Crystal & Space group & Functional & Effective mass of electrons in the (001) plane [m0] \\
\hline
CdCl2-type cobalt dichloride & No. 166 & r2SCAN+U+rVV10 & 11 \\